According to PBEsol (partly with r²SCAN force constants) + T-matrix and Boltzmann transport, substitutional arsenic on the oxygen site (As_O) in ZnO (charge 0, 1 unpaired e⁻, defect conc. 1E20/cm³) (remark: the same calculation in r2SCAN missed its lab check; leaves out scattering by the defect's spin or reorientation; sensitive to a small gap between the defect's levels) has a κ_lat perpendicular to c at 300 K of 21.8 W/m-K and a c-axis lattice thermal conductivity κL at 300 K of 26.4 W/m-K. According to ωB97X-D3(BJ), gaseous Fe(C4H6)⁻ (quartet, anion of: (butadiene)iron) (remark: a ground state's spin is unsure) has a shortest Fe–C bond length (central atom to ligand) of 2.090 Å and a max. central atom-ligand distance d(Fe-C) of 2.444 Å. According to a collision-limit estimate on CCSD(T)//PBE0-D3(BJ) with Lindemann falloff, the gas-phase reaction MoO2I2 → MoO2I + I (remark: not checked against measurements) has a log10 of the upper limit to the rate constant in s⁻¹ at 300 °C in 100 Pa of N2 of -10.3. At the optB88-vdW//r²SCAN+rVV10 level, the reaction Ru(dmbd)(CO)3 → Ru(dmbd)(CO)2* + CO* (Ru(dmbd)(CO)3 = tricarbonyl(2,3-dimethylbutadiene)ruthenium) at a full inhibitor layer of aniline (bound by aniline → C6H6N* + ½ H2; 4.5 per nm²), less one molecule per cell, on clean (100) surface of TiN (lateral cell area: 1.78 nm²) (remark: not checked against measurements) shows a TS energy relative to separated reactants of 0.46 eV, an activation barrier from the adsorbed state of 1.14 eV, a change in transition-state energy due to the inhibitor (inhibited − uninhibited, most favorable site on each) of 1.30 eV and an energy of the adsorbed products relative to the separated reactants of 0.41 eV. According to r²SCAN, NiSi in Pnma, orthorhombic (structure type MnP, lattice parameters b < a < c, [110] tensile test under uniaxial stress conditions) (remark: the structure may change to another form before the highest stress) has a smallest nickel–silicon separation at maximum stress between atoms that were neighbours at zero strain of 2.28 Å, a length of the longest original Ni–Si bond at the stress maximum of 2.81 Å, a min. Ni-Ni distance at max. stress (neighbors defined at zero strain) of 2.54 Å, a longest Ni–Ni bond length at peak stress (bonds as defined in the unstrained crystal) of 3.01 Å, a min. Si-Si distance at max. stress (neighbors defined at zero strain) of 2.61 Å and a longest Si–Si bond length at peak stress (bonds as defined in the unstrained crystal) of 2.79 Å. At the r²SCAN level, a ruthenium interstitial defect (Ru_i) in sapphire (Al2O3) (total magnetic moment 1 μB for q = +1 and 2 μB for q = 0) (remark: the spin is unsure; such barriers missed their lab check, and real ones can be far lower) shows a non-radiative electron-capture barrier by Marcus theory, starting from charge state +1 of 0.01 eV and a non-radiative hole-capture barrier by Marcus theory, starting from charge state 0 of 2.26 eV. According to transition-state theory on r²SCAN+rVV10, the reaction Hf(OiPr)4 → C12H27HfO4* + H* (by C-H scission; Hf(OiPr)4 = tetraisopropoxohafnium) at a full inhibitor layer of butanethiol (bound by BuSH → C4H9* + S* + ½ H2; 2.7 per nm²), less one molecule per cell, on bare W(110) (1.48 nm² cell, gas at 10 Pa) (remark: not checked against measurements; a higher saddle may lie on the way; an unconfirmed saddle; assumes that the H is carried off; no path to this product was searched; the inhibitors move aside, over an unknown barrier; with estimated vibrations) has a log10 of the net rate per site in s⁻¹ at 150 °C, ignoring competing reactions of -0.9, a log10 of the net rate per site in s⁻¹ at 250 °C, ignoring competing reactions of 1.6 and a log10 of the net rate per site in s⁻¹ at 350 °C, ignoring competing reactions of 2.4. According to ωB97M-V//PBE0-D3(BJ), the gas-phase reaction Hacac → CH3CCC(CH3)O + H2O (Hacac: acetylacetone (enol)) (remark: this method missed its lab check on main-group barriers) has a ΔH‡ at 298 K for one step of 365.4 kJ/mol. At the RPBE at r²SCAN's lattice level, Ba on Hf's site next to C on O's site in monoclinic HfO2 in P21/c (charge +2, at a 3-fold site of O, C1 symmetry, local vibrational mode: the highest of 3, mainly a stretch of O-C) (remark: its lab check passed, but had no case like this; the structure may be metastable in r2SCAN) shows a mode frequency (harmonic) of 1309 cm^-1. At the r²SCAN + a Boltzmann size-effect model level, Al3Ir in P6_3/mmc, hexagonal ((10-11)-oriented single crystal, current direction [-12-10], completely diffuse boundary scattering at the surfaces) (remark: not checked against measurements; its bulk resistivity comes from a calculation that missed its lab check; the lattice has imaginary phonons at 295 K in one or more functionals) shows a ρ(295 K) of a square wire, w = h = 5 nm of 114 μΩ-cm, a ρ(295 K) of a square wire, w = h = 10 nm of 70.5 μΩ-cm and a ρ(295 K) of a square wire, w = h = 20 nm of 47.3 μΩ-cm. According to a mean-field microkinetic model on optB88-vdW//rev-vdW-DF2 (worse than guessing on published processes), thermal atomic layer deposition of WSi2 from WCl6 followed by Si2H6 on the Si-terminated (112) surface of tetragonal WSi2 (doses: 10 Pa for 2 s then 100 Pa for 10 s, with 5 s purges) (remark: this model missed its lab check; some by-products' volatility is assumed; saturation is unsure, as dense layers rebuild the surface; a dose's limit may be the assumed depth at some temperatures) has a lower bound of the atomic layer deposition temperature window, scanned over 50–400 °C of 275 °C and a high-temperature end of the ALD window for a scan from 50 to 400 °C of 400 °C. At the transition-state theory on r²SCAN+rVV10 level, the reaction SiH3CH3(g) → SiH2CH3* + H* (dissociative adsorption; SiH2CH3 goes to the P atom and H to the Si atom) at the two atoms of one dimer (bare Si and bare P) on 2×1 reconstruction of the clean Si(001) surface (2.36 nm² slab cell) (remark: this method missed its lab check on barriers) shows a log10 of the gas-surface reaction rate in s⁻¹ per free site at a reactant gas pressure of 1 Torr and 400 °C of 1.1, a log10 of the gas-surface reaction rate in s⁻¹ per free site at a reactant gas pressure of 1 Torr and 600 °C of 1.3, a log10 of the gas-surface reaction rate in s⁻¹ per free site at a reactant gas pressure of 1 Torr and 800 °C of 1.4, a log10 of the gas-surface reaction rate in s⁻¹ per free site at a reactant gas pressure of 1 Torr and 1000 °C of 1.5, a log10 k (s⁻¹) for barrier crossing from the adsorbed state, 400 °C of 9.9 and a log10 k (s⁻¹) for barrier crossing from the adsorbed state, 600 °C of 10.3. At the scalar-relativistic r²SCAN level, a neutral Te atom interacting with a neutral I atom in vacuum (lowest state identified, negative values mean the iodine end is negative) shows a net electric dipole at a pair distance of 0.8 Å of -0.37 D, a net electric dipole at a pair distance of 0.9 Å of 0.20 D, a net electric dipole at a pair distance of 1 Å of 0.53 D, a net electric dipole at a pair distance of 1.1 Å of 0.80 D, a net electric dipole at a pair distance of 1.2 Å of 0.98 D and a net electric dipole at a pair distance of 1.3 Å of 1.09 D. Measurements on WN (δ, WC-type, P-6m2) find a formation enthalpy of -24.5 kJ/mol (298 K). At the PBEsol on r²SCAN geometries level, WN in Pm-3m, cubic shows an E_form of -0.6 eV atom⁻¹. At the RPBE level, vacancy-assisted diffusion of substitutional molybdenum on rhodium sites in Rh (path: the lowest for long-range travel) (remark: the same calculation in PBEsol missed its lab check) shows a minimum eigenvalue of ΔPij = Pij(saddle) − ⟨Pij(ground state)⟩, averaged over orientations, P being the elastic dipole tensor (positive for expansion) of -0.2 eV, a middle eigenvalue of ΔP = P_saddle − ⟨P_ground state⟩, with ⟨ ⟩ the average over orientations (positive for lattice expansion) of 0.6 eV and a maximum eigenvalue of the elastic dipole difference P_saddle − ⟨Pgs⟩, with ⟨ ⟩ the average over orientations (positive = expansive) of 9.6 eV. At the PBEsol ΔSCF on r²SCAN geometries level, an O atom (bonded to 2 Hf at 2.11 to 2.27 Å and 2 Zr at 2.19 to 2.23 Å; 2.6 Å from the defect's centre; 4.1 Å into the orthorhombic Hf0.5Zr0.5O2 from the electrode's outer plane that the polarization points away from) at interstitial H (2.2 Å into the orthorhombic Hf0.5Zr0.5O2 from the electrode's outer plane that the polarization points away from) in a stack of orthorhombic Hf0.5Zr0.5O2 between TiN(111) electrodes with 5.6 more O per nm² (remark: atoms' shifts narrowly missed their lab check; one small model of the interface; the oxide has a head-to-head domain wall; the shift's zero is unsure by a few tenths of an eV) shows a core-level O 1s binding-energy shift (relative to the mean line 3 to 5.5 Å from the metal in the orthorhombic Hf0.5Zr0.5O2 without the defect) of -0.23 eV, an initial-state part of the O 1s shift (relative to the mean line 3 to 5.5 Å from the metal in the orthorhombic Hf0.5Zr0.5O2 without the defect) of -0.25 eV and a final-state (screening) part of the O 1s shift (relative to the mean line 3 to 5.5 Å from the metal in the orthorhombic Hf0.5Zr0.5O2 without the defect) of 0.02 eV.